Computed values

## hexagonal BaNi₃Si₂ [P6₃/mmc]
DFT (PBEsol) results
net moment: 0.00 μB/atom

## Pt2CuIn [P4/mmm]
r2SCAN meta-GGA results
net moment: 0.00 μB/atom